Crystal; Symmetry; System; Functional; Average outward movement of the atoms coordinating the defect site [Å]; Largest displacement magnitude among host-lattice atoms [Å]
Ge6S3SeTe2; P1, #1; neutral germanium-on-sulfur antisite defect (5-fold site), 24 atoms/cell; DFT (PBEsol); -0.053; 0.584